Calculated properties

formula, symmetry, case, theory, result
AgNi, P4/mmm, -1.2% uniaxial strain along [001], LDA (VWN), theoretical band gap 0.00 eV
ZrMnCu2, P4mm, -, DFT-PBEsol, density of states within about 0.4 eV of the Fermi level 0.882 states/eV per atom; spin polarisation near the Fermi level -24.79 %; largest spin moment on one atom 3.299 μB
HfTiNb₂Si₄, Pm, -, PET-OMat-S (machine-learned potential), shear modulus (Hill average) 105.0 GPa; Young's modulus (Hill average) 260.4 GPa; Poisson's ratio (Hill average) 0.240; longitudinal speed of sound in a polycrystal 6.664 km/s; transverse speed of sound in a polycrystal 3.896 km/s; elastic Debye temperature 513.2 K
WTaS₂Se₂, P6̄m2, +3.38% shear strain between [11-20] and [0001], optB88-vdW, density of states within about 0.2 eV of the Fermi level 0.436 states/eV per atom; energy relative to the unstrained cell 0.732 meV/atom; shear stress 0.314 GPa